{"formula": "(11-20) Cd₂PI surface", "sg": "R3m", "case": "8.7 Å thick", "xc": "HSE06@PBE", "calculated smallest direct gap [eV]": 2.148}
{"formula": "M-YTaO4", "sg": "C2/c", "xc": "DFT-PBE", "shortest distance between two atoms [Å]": 1.880}
{"formula": "(11-20) cesium oxide surface", "sg": "R-3m", "case": "8.5 Å thick", "xc": "HSE06@PBE", "electron affinity [eV]": 1.26, "observed": "Cs2O (R-3m): electron affinity 0.6 eV"}
{"formula": "ordered Mg₀.₂₅Zn₀.₇₅Te", "sg": "P6₃mc", "xc": "DFT-PBE", "volume [Å³/atom]": 30.8}
{"formula": "(001) IrNa₄O₄ surface", "sg": "I4/m", "case": "4.8 Å thick", "xc": "DFT-r2SCAN", "remark": "doubtful", "net magnetic moment [μB/atom]": 0.33}
{"formula": "ordered Sn₀.₅GeSi₁.₅N₄", "sg": "Pm", "xc": "DFT-PBEsol", "bulk modulus [GPa]": 157}
{"formula": "WSeTe", "sg": "P63mc", "xc": "rev-vdW-DF2", "mean electron effective mass [m_e]": 0.46}
{"formula": "ordered ZnS₀.₅Te₀.₅", "sg": "R3m", "case": "neutral Zn_Te, calculated in a cell of 28 atoms", "xc": "HSE06@PBE", "calculated gap between filled and empty levels [eV]": 0.927}